DFT results

Formula & Symmetry & Method & Result \\
\hline
Mg2Ag & I4/mmm & DFT (r2SCAN) & shear modulus 30.2 GPa; Young's modulus 76.7 GPa; Poisson ratio 0.27; density 4.48 g/cm³; hydrostatic bulk modulus 54.0 GPa; universal anisotropy index 4.1 \\
Cu2Al & Cmcm & DFT (r2SCAN) & reflectance (450 nm) 50 %; reflectance (550 nm) 44 %; reflectance (633 nm) 67 %; reflectance (650 nm) 70 % \\